optB86b-vdW run on MnB2 (manganese diboride) (P6/mmm), nitrogen replacing boron, sublattice concentration 1/16 (remark: doubtful: it includes the strain energy of another functional's geometry) finished: substitution energy = 1.9 eV